Calculated properties

monoclinic Al3 Ga7 [C2/m, #12] was studied in HSE06, where its electronic DOS in a window of about ±0.2 eV centered on the Fermi energy equals 0.324 states/eV per atom.

Within PBEsol, a (10-10)-oriented hexagonal Ce1 In1 Pd2 surface [P63/mmc, #194] (4.0 Å film) is found to have an electronic DOS in a window of about ±0.2 eV centered on the Fermi energy of 3.002 states/eV per atom, a spin polarization near EF of 73.70 % and a maximum site-projected spin moment of 0.884 μ_B.